DFT results

AlGaSb2 (#21), neutral interstitial hydrogen atom (H_i), 24-atom supercell, referenced to the pure elements | HSE06 (remark: doubtful: it includes the strain energy of another functional's geometry) | E_f 1.8 eV